Calculations on monolayer phosphorene on TaSe2 with r2SCAN+rVV10 with HSE06 band edges (remark: this method failed a lab check: a barrier's change between two contacts, against spectra) yield an n-SBH of 1.301 eV and a p-SBH of 0.216 eV. With r2SCAN+rVV10 with HSE06 band edges, we obtain for the Ag (111)/Li3PO4 (110) interface an n-SBH of 4.82 eV. With hybrid DFT (HSE06), we obtain for F-43m InP(110) on P-4m2 AlInAs2(100) [zincblende (110)], fit 3 (remark: this method missed its lab check) a valence band offset of InP with respect to AlInAs2 of -0.26 eV and a conduction band offset of InP with respect to AlInAs2 of -0.28 eV. With r2SCAN+rVV10 with HSE06 band edges, we obtain for the RuAl (110)/ZnTiO3 (0001) interface an n-SBH of 1.72 eV. Calculations on an a-In2Ti2O7 gate dielectric on GaN with r2SCAN with hybrid band edges (remark: a learned potential made the glass) yield a hole injection barrier of 1.027 eV. Calculations on Ca2ZnN2 (001)/NiSi3P4 (102) with r2SCAN+rVV10 with HSE06 band edges yield a valence band offset of Ca2ZnN2 with respect to NiSi3P4 of -0.11 eV and a conduction band offset of Ca2ZnN2 with respect to NiSi3P4 of 0.57 eV. With DFT (r2SCAN), we obtain for a-HfO2 with a crystalline Pb overlayer (remark: a learned potential made the glass; this method failed its lab check) a metal gate effective work function of 4.078 eV. With r2SCAN with HSE06 band edges, we obtain for crystalline MoV on amorphous HfO2 with 4.5 O/nm² between them (remark: a learned potential made the glass; doubtful) a p-SBH of 3.91 eV. With r2SCAN+rVV10 with HSE06 band edges, we obtain for the Co (0001)/SnO2 (101) interface an n-SBH of -0.05 eV. Calculations on a-Al2O3 with a crystalline AgHf overlayer with DFT (r2SCAN) (remark: a learned potential made the glass; this method failed its lab check) yield a metal gate effective work function of 3.379 eV. Calculations on amorphous Ca0.9Ti0.1O1.1 on 4H-SiC with r2SCAN with hybrid band edges (remark: a learned potential made the glass; this method failed a lab check: barrier for electrons) yield an electron injection barrier of -0.575 eV. Calculations on CuGaSe2 (110)/Si (110) with r2SCAN+rVV10 with HSE06 band edges yield a valence band offset of CuGaSe2 with respect to Si of -0.34 eV. Calculations on a-HfO2 with a crystalline V3MoC4 overlayer, with 2 O/nm² at the interface with DFT (r2SCAN) (remark: a learned potential made the glass) yield an electrode work function (WF) after interface cleavage of 5.360 eV and a rigid work of separation of 2.378 J/m2. With r2SCAN+rVV10 with HSE06 band edges, we obtain for V3Si (100) on top of TiNb3O6 (11-20) (remark: this method failed a lab check: a barrier's change between two metals on one substrate) an n-SBH of 0.47 eV and a p-SBH of 0.88 eV. With a dielectric-dependent hybrid+SOC, we obtain for the SrHfO3/KNbO3 interface, pseudomorphic on CaHfO3(001) a valence band offset of SrHfO3 with respect to KNbO3 of -0.350 eV, a calculated bandgap of SrHfO3 of 6.312 eV and a calculated bandgap of KNbO3 of 2.903 eV. Calculations on a Zr3In contact on AlAs (110) with r2SCAN with HSE06 band edges (remark: this method failed its lab check) yield an n-SBH of 0.56 eV and a p-SBH of 1.43 eV.